{"formula": "NbTaSe₂S₂", "sg": "#8", "case": "periodic 1/1 multilayer", "xc": "r2SCAN+rVV10", "remark": "doubtful: it includes the strain energy of another functional's geometry", "formation enthalpy [eV atom⁻¹]": -1.09}
{"formula": "GaAlZnV", "sg": "#119", "case": "periodic 1/1 multilayer", "xc": "r²SCAN", "formation enthalpy [eV atom⁻¹]": -0.17}
{"formula": "Sn₂Nb₃Hf₃", "sg": "#148", "case": "periodic 2/2 multilayer", "xc": "GGA-PBEsol", "formation enthalpy [eV atom⁻¹]": -0.25}
{"formula": "Mn₂PdCo", "sg": "#166", "xc": "HSE", "remark": "doubtful", "formation enthalpy [eV atom⁻¹]": -0.25}
{"formula": "HfTaSi", "sg": "Ima2", "xc": "PET-MAD-S 1.6 (machine-learned potential)", "formation enthalpy [eV atom⁻¹]": -0.69}
{"formula": "Ni₂Nb", "sg": "#71", "xc": "TPSS", "formation enthalpy [eV atom⁻¹]": -0.24}
{"formula": "rock-salt quicklime", "xc": "RPA@r2SCAN", "formation enthalpy [eV atom⁻¹]": -3.23, "experiment": "formation enthalpy = -152 kcal/mol (heat of oxidation per mole of metal)"}
{"formula": "FeHf₆Se₂", "sg": "#189", "xc": "SCAN+rVV10", "formation enthalpy [eV atom⁻¹]": -0.62}
{"formula": "TiS", "sg": "P63/mmc", "xc": "PET-MAD-S 1.6 (machine-learned potential)", "formation enthalpy [eV atom⁻¹]": -1.62, "experiment": "formation enthalpy = -65 kcal/mol (298 K)"}
{"formula": "RhCoZr₄", "sg": "#123", "case": "periodic 1/1 multilayer", "xc": "r²SCAN", "formation enthalpy [eV atom⁻¹]": -0.40}
{"formula": "SnTi₃", "sg": "#221", "xc": "TM", "remark": "doubtful: it includes the strain energy of another functional's geometry", "formation enthalpy [eV atom⁻¹]": -0.37}
{"formula": "Mn₂TaHf", "sg": "#123", "xc": "GGA-PBEsol", "formation enthalpy [eV atom⁻¹]": -0.24}